Calculations on the MgZnO2 (110) surface in P4/mmm (12.6 Å thick) with HSE06@PBE yield a calculated bandgap energy of 3.24 eV. In experiments on Mg0.5Zn0.5O (alloy), the band gap is 4.5 eV (film). Calculations on Ga5AlN6 in P31m with GFN1-xTB (tight binding) yield a volume per atom of 12.8 Å3/atom. With MACE-MPA-0+D3(BJ) (machine-learned potential), we obtain for Bi2Sb2STe5 in Pm a formation energy of -0.22 eV per atom. Calculations on a neutral sulfur vacancy (site 2 of 3) in Nb2S3Se in P-6m2 (supercell of 36 atoms) with PBE+D3(BJ) (remark: doubtful) yield a mean density of states in a window of roughly ±0.4 eV centred on EF of 0.650 states/eV per atom. With DFT (r2SCAN), we obtain for a neutral oxygen vacancy (site 4 of 4) in Ba2LaCu2TlO7 in Pmm2 (26-atom cell, chemical potentials of the pure elements) (remark: doubtful: it includes the strain energy of another functional's geometry) a formation energy of 2.57 eV. Calculations on WVS3Se in P3m1 with DFT (LDA) yield a mean density of states in a window of roughly ±0.4 eV centred on EF of 0.431 states/eV per atom, a DOS spin polarization near EF of -3.92 % and a maximum site-projected spin moment of 0.154 μB. With DFT (PBE), we obtain for tin incorporated on the aluminum sublattice (site 4 of 5) in TaNbAl10 in P312 (dopant: Sn, 2.5%) (remark: doubtful) a mean density of states in a window of roughly ±0.4 eV centred on EF of 0.422 states/eV per atom. Calculations on carbon incorporated on the boron sublattice in AlB2-type YB2 (substituted fraction x = 1/16) with DFT (r2SCAN) (remark: doubtful) yield a substitutional energy of 0.62 eV.